{"formula": "Rb2Cu2ZrS4", "sg": "C2/m", "case": "(010) surface, 5.7 Å film", "xc": "MVS", "ionization potential [eV]": 3.2}
{"formula": "PbHfO3", "sg": "P21/m", "case": "(010) surface, 5.1 Å film", "xc": "DFT-r2SCAN", "ionization potential [eV]": 5.7}